First-principles data

Compound	Case	Method	Remark	¹⁷⁷Hf principal hyperfine coupling constant (smallest in magnitude) [MHz]	Principal component of A(¹⁷⁷Hf) with the second-largest magnitude [MHz]	Largest-magnitude principal value of the ¹⁷⁷Hf hyperfine tensor [MHz]
m-HfO2	Cr_Hf defect, charge +2, spin 1, about C1 symmetry, nucleus: Hf with 7 O at 2.03 to 2.24 Å, 3.08 Å from the atom with the most spin	DFT-HSE06	hardly checked against measurements for such a metal; a lower, rearranged state exists; the isotropic part lacks core polarization	17.0	17.5	20.5